crystal	space group	system	method	remark	E_f [eV]
HfTi3Zn8	P3m1, No. 156	neutral Ti monovacancy (VTi) (next to 3 Hf, 1 Ti and 12 Zn), 36-site supercell, all Δμ = 0 relative to the elemental phases	DFT-r2SCAN	-	2.38
MgCd3Zn2O6	Pm	neutral Cd vacancy (site 3 of 3), 24-atom cell, from the pure elements	vdW-DF2	doubtful: it includes the strain energy of another functional's geometry	4.57
Co2Ga4Hf3	P3, No. 143	neutral Ga monovacancy (VGa) (9-fold site), 27-site supercell, all Δμ = 0 relative to the elemental phases	r²SCAN+SOC	doubtful: it includes the strain energy of another functional's geometry	1.71
HgMgTe5Zn3	Cm, No. 8	neutral Zn monovacancy (VZn) (site 2 of 3), 30-site supercell, all Δμ = 0 relative to the elemental phases	r²SCAN+D4	doubtful	2.68
ZrSnS4	-	neutral Sn-on-Zr antisite in a sheet, 36-atom cell, from the pure elements	DFT-r2SCAN	-	4.14
ThS2	Fm-3m	neutral Th interstitial, 48-atom cell, S-rich	DFT-PBEsol	-	5.37
CaSn2Zn2	P4/nmm, No. 129	neutral Zn-on-Sn antisite defect (ZnSn) (4-fold site), 30-site supercell, all Δμ = 0 relative to the elemental phases	DFT-PBEsol	doubtful	-0.08
AsCd2Sb3Sn2	C2, No. 5	neutral As-on-Sn antisite defect (AsSn), 32-site supercell, all Δμ = 0 relative to the elemental phases	PET-OMat-S (machine-learned potential)	-	0.81
C2Mo3N2Ti5	C2, No. 5	neutral Mo monovacancy (VMo) (next to 1 C and 2 N), 36-site supercell, all Δμ = 0 relative to the elemental phases	r²SCAN+SOC	doubtful: it includes the strain energy of another functional's geometry	2.57
Fe3Mn2Ni2Pt	Pm, No. 6	neutral Fe-on-Pt antisite defect (FePt), 32-site supercell, all Δμ = 0 relative to the elemental phases	optPBE-vdW	doubtful: it includes the strain energy of another functional's geometry	1.00
FeGa4	Im-3m, No. 229	neutral Fe monovacancy (VFe), 25-atom simulation cell, Fe-rich chemical potentials	DFT-PBEsol	-	1.24
Cu6GeZn5	P2/m, No. 10	neutral interstitial N (N_i), 24-site supercell, all Δμ = 0 relative to the elemental phases	DFT-r2SCAN	-	2.09
Br6KNaTe	P312, No. 149	neutral Na self-interstitial (Na_i), 27-site supercell, all Δμ = 0 relative to the elemental phases	DFT-HSE06	doubtful: it includes the strain energy of another functional's geometry	-1.32
Fe2IrZn	Cmmm, No. 65	neutral Ir-on-Zn antisite defect (IrZn), 32-site supercell, all Δμ = 0 relative to the elemental phases	BEEF-vdW	doubtful: it includes the strain energy of another functional's geometry	0.15
MgGa2	Fd-3m	neutral Ga vacancy, 48-atom cell, Ga-rich	r²SCAN+SOC	doubtful	-0.33
Cl6In2RbSc	R3, No. 146	neutral In monovacancy (VIn) (site 1 of 2), 30-site supercell, all Δμ = 0 relative to the elemental phases	N12	doubtful: it includes the strain energy of another functional's geometry	0.67